Calculated properties

Sc4P3Te (#166)
functional: r²SCAN
net magnetization: 0.00 μ_B/atom

ordered In0.5Ga1.5O3 (#2)
functional: r²SCAN
net magnetization: 0.00 μ_B/atom

LiGaH4 (#63)
functional: r²SCAN
net magnetization: 0.00 μ_B/atom

La2Au2Cd (#127)
functional: r²SCAN
net magnetization: 0.00 μ_B/atom

Nb2FeCo3 (P63/mmc)
functional: r²SCAN
net magnetization: 0.00 μ_B/atom

Li2ZrS3 (#12)
functional: r²SCAN
net magnetization: 0.00 μ_B/atom

ThTi2O6 (P-31m)
functional: r²SCAN
net magnetization: 0.00 μ_B/atom

Co3GaSn2 (#191)
functional: r²SCAN
net magnetization: 0.00 μ_B/atom

CuV2O6 (#2)
functional: r²SCAN+U
remark: the magnetic order is undecided
net magnetization: 0.00 μ_B/atom

BaPd2Sn (Pmmn)
functional: r²SCAN
net magnetization: 0.00 μ_B/atom

Re3Co (#194)
functional: r²SCAN
net magnetization: 0.17 μ_B/atom

FeCo (#227)
functional: r²SCAN
net magnetization: 2.34 μ_B/atom
expt.: FeCo (Pm-3m): saturation moment per atom 2.42 μB (ordered alloy)

Tb3Rh2Cd3 (#189)
functional: r²SCAN
remark: 4f moments left out
net magnetization: 0.00 μ_B/atom

Sr4Sn3O10 (#64)
functional: r²SCANh
net magnetization: 0.00 μ_B/atom

Li3Ca2Ni3N3 (#47)
functional: r²SCAN
remark: the magnetic order is undecided
net magnetization: 0.18 μ_B/atom

Cr4Al (#87)
functional: r²SCAN
net magnetization: 0.00 μ_B/atom